{"compound": "two-layer pseudowollastonite (monocalcium silicate)", "method": "an optimally tuned hybrid (PBE-based)", "calculated energy difference ΔEg between the smallest direct and fundamental band gaps using the optimally tuned (OT) hybrid [eV]": 0.04, "optimally tuned short-range exact-exchange fraction [%]": 36.1, "position variance ⟨r²⟩ − ⟨r⟩² of the tuning Wannier function [Å²]": 1.14}
{"compound": "monoclinic copper germanium sulphide", "method": "an optimally tuned hybrid (PBE-based, with a spin-orbit correction)", "calculated energy difference ΔEg between the smallest direct and fundamental band gaps using the optimally tuned (OT) hybrid [eV]": 0.00}
{"compound": "MgSbF5", "space_group": "P21/c", "method": "an optimally tuned hybrid (PBE-based, with a spin-orbit correction)", "calculated energy difference ΔEg between the smallest direct and fundamental band gaps using the optimally tuned (OT) hybrid [eV]": 0.00}
{"compound": "TiMgN2", "space_group": "R-3m, #166", "method": "an optimally tuned hybrid (PBE-based)", "calculated energy difference ΔEg between the smallest direct and fundamental band gaps using the optimally tuned (OT) hybrid [eV]": 1.22, "optimally tuned short-range exact-exchange fraction [%]": 14.9, "position variance ⟨r²⟩ − ⟨r⟩² of the tuning Wannier function [Å²]": 1.79}
{"compound": "bismuthyl iodate", "space_group": "Pca21, #29", "method": "an optimally tuned hybrid (PBE-based, with a spin-orbit correction)", "calculated energy difference ΔEg between the smallest direct and fundamental band gaps using the optimally tuned (OT) hybrid [eV]": 0.24}
{"compound": "Bi6TeO12", "space_group": "R-3, #148", "method": "an optimally tuned hybrid (PBE-based, with a spin-orbit correction)", "calculated energy difference ΔEg between the smallest direct and fundamental band gaps using the optimally tuned (OT) hybrid [eV]": 0.27}
{"compound": "Zn4O3Se", "space_group": "I-42m", "method": "an optimally tuned hybrid (PBE-based, with a spin-orbit correction)", "calculated energy difference ΔEg between the smallest direct and fundamental band gaps using the optimally tuned (OT) hybrid [eV]": 0.00}
{"compound": "MoCu2Se4", "space_group": "I-42m, #121", "method": "an optimally tuned hybrid (PBE-based, with a spin-orbit correction)", "calculated energy difference ΔEg between the smallest direct and fundamental band gaps using the optimally tuned (OT) hybrid [eV]": 0.26}
{"compound": "ZrCuCsSe3", "space_group": "Cmcm, #63", "method": "an optimally tuned hybrid (PBE-based, with a spin-orbit correction)", "calculated energy difference ΔEg between the smallest direct and fundamental band gaps using the optimally tuned (OT) hybrid [eV]": 0.00}
{"compound": "Al2C3N6", "space_group": "R-3c, #167", "method": "an optimally tuned hybrid (PBE-based)", "calculated energy difference ΔEg between the smallest direct and fundamental band gaps using the optimally tuned (OT) hybrid [eV]": 0.02, "optimally tuned short-range exact-exchange fraction [%]": 32.3, "position variance ⟨r²⟩ − ⟨r⟩² of the tuning Wannier function [Å²]": 1.18}
{"compound": "Cd2AgBS4", "space_group": "Pmn21, #31", "method": "an optimally tuned hybrid (PBE-based, with a spin-orbit correction)", "calculated energy difference ΔEg between the smallest direct and fundamental band gaps using the optimally tuned (OT) hybrid [eV]": 0.00}
{"compound": "InLaS3", "space_group": "Pnma, #62", "method": "an optimally tuned hybrid (PBE-based, with a spin-orbit correction)", "calculated energy difference ΔEg between the smallest direct and fundamental band gaps using the optimally tuned (OT) hybrid [eV]": 0.22}
{"compound": "Be2PN3", "space_group": "Cmc21, #36", "method": "an optimally tuned hybrid (PBE-based)", "calculated energy difference ΔEg between the smallest direct and fundamental band gaps using the optimally tuned (OT) hybrid [eV]": 0.15, "optimally tuned short-range exact-exchange fraction [%]": 30.4, "position variance ⟨r²⟩ − ⟨r⟩² of the tuning Wannier function [Å²]": 1.21}
{"compound": "CuNd3GeS7", "space_group": "P63, #173", "method": "an optimally tuned hybrid (PBE-based)", "remark": "4f levels left out", "calculated energy difference ΔEg between the smallest direct and fundamental band gaps using the optimally tuned (OT) hybrid [eV]": 0.22, "optimally tuned short-range exact-exchange fraction [%]": 27.7, "position variance ⟨r²⟩ − ⟨r⟩² of the tuning Wannier function [Å²]": 2.48}
{"compound": "AlSiCN", "space_group": "Pmn21, #31", "method": "an optimally tuned hybrid (PBE-based)", "calculated energy difference ΔEg between the smallest direct and fundamental band gaps using the optimally tuned (OT) hybrid [eV]": 0.77, "optimally tuned short-range exact-exchange fraction [%]": 26.8, "position variance ⟨r²⟩ − ⟨r⟩² of the tuning Wannier function [Å²]": 1.81}
{"compound": "Cd3HgSe4", "space_group": "P-43m, #215", "method": "an optimally tuned hybrid (PBE-based, with a spin-orbit correction)", "calculated energy difference ΔEg between the smallest direct and fundamental band gaps using the optimally tuned (OT) hybrid [eV]": 0.00}